First-principles data

Within DFT (r2SCAN), CaNb2Tc3 (P4/mmm) is found to have a shear modulus of 67 GPa and a Young's modulus of 172 GPa.